Calculated properties

Calculations on (3-aminopropyl)triethoxysilane adsorbed on W(110), with half a layer of O in threefold hollows (2×1) (molecular adsorption, coverage 0.59 nm⁻²) with rev-vdW-DF2 (remark: not checked against measurements) yield an Ead (negative values indicate attraction to the surface) of -1.99 eV.

With r²SCAN-D4//ωB97X-D3(BJ), we obtain for the gas-phase dissociation NiCl2(NMe3) → NiCl(NMe3) + Cl (remark: not checked against measurements) a bond cleavage energy at 0 K of 3.69 eV.

With B2GP-PLYP-D3(BJ)//ωB97X-D3(BJ), we obtain for gaseous ZrMeCl (name: chloro(methyl)zirconium) (remark: not checked against measurements; a ground state's spin is unsure; not a one-electron transition, so may not be a spectrum's first strong band) a vertical ionization potential of 6.88 eV.

With optB88-vdW//rev-vdW-DF2, we obtain for Ru(cyclo[CH2CHCHCHCHCH])(C6H6) adsorbed on Ru(0001) (remark: the same calculation in rev-vdW-DF2 missed its lab check) a formation energy referenced to solid Ru and gas-phase CH4 and H2 of 10.32 eV.

Calculations on orthorhombic dinickel silicide with rev-vdW-DF2 yield a nearest-neighbor Ni-Ni distance of 2.567 Å, a nearest Ni–Si separation of 2.299 Å and a nearest-neighbor Si-Si distance of 3.153 Å.

Calculations on CH2NCH/Ir(111) with rev-vdW-DF2 (remark: this method missed its lab check) yield a formation energy referenced to gas-phase CH4, NH3 and H2 of 2.06 eV.

With PBE0-D3(BJ)/SMD//B3LYP-D4, we obtain for OH⁻-induced rupture of the Si–C bond of Si(OH)F2-CH2SiH3 (a molecular model of SiC or SiCO) in aqueous media (3 added explicit waters, c(etchant) = 1 mol/L, along the associative path) (remark: this method missed its lab check) a Gibbs energy of activation at 25 °C taken as the largest increase from the reactants or any preceding minimum of 120.6 kJ/mol and a log10(k_Eyring/s⁻¹) per bond at 25 °C with 1 mol/L etchant of -8.3.

Calculations on the gas-phase ion-pair formation e⁻ + GeCl3(acac) → GeCl3⁻ + acac⁺ (rearranged) + e⁻ (acac: acetylacetonato) with r²SCAN-D4//ωB97X-D3(BJ) (remark: not checked against measurements) yield a reaction threshold energy from thermochemistry at 0 K of 7.56 eV.